DFT-r2SCAN run on CaSbF7 (Imma) finished: formation energy = -3.0 eV per atom
DFT-r2SCAN run on ZnNi3O4 (No. 221) finished: formation energy = -1.3 eV per atom
DFT-r2SCAN run on Ba2Cu5P7 (No. 115) finished: formation energy = -0.5 eV per atom
DFT-r2SCAN run on Zn4MnS5 (No. 156) finished: formation energy = -1.0 eV per atom